Simulation summary

| formula | symmetry | case | theory | result |
|---|---|---|---|---|
| AlZnAsS | R3m | (11-20) surface plane | DFT (r2SCAN) | surface energy 0.7 J/m² |
| Nb2TiCaBa4O12 | Cm | - | r²SCAN with the gap of HSE06, with independent particles | film's extinction coefficient k at 193 nm 1.24; film's refractive index n at 193 nm 2.27 |
| Hf4Si3AsTe4 | P-42m | (001) surface plane | DFT (r2SCAN) | surface energy 0.1 J/m² |
| Sn2HfS4 | C2/m | - | r²SCAN+rVV10 | bulk modulus 23 GPa |
| WAs2Te2 | P3m1 | - | r²SCAN+rVV10 | density 7.52 g/cm³; energy above competing phases 30 meV/atom; cohesive energy 3.92 eV/atom |
| MoSeS | P6_3mc | carriers: holes | full matrix elements in PBEsol, on HSE06's bands | hole mobility from full matrix elements 410 cm²/(V s) |
| WAl6O12 | P-1 | - | hybrid DFT (HSE06) | theoretical band gap 3.6 eV |
| LiAu2Sb | Pmmn | - | r²SCAN, from the Fermi surface | mean plasma frequency 3.71 eV |